{"formula": "cesium mercury phosphide Cs4HgP2", "sg": "R-3m", "xc": "DFT (r2SCAN)", "a-axis lattice constant [Å]": 6.218, "lattice parameter c [Å]": 28.39}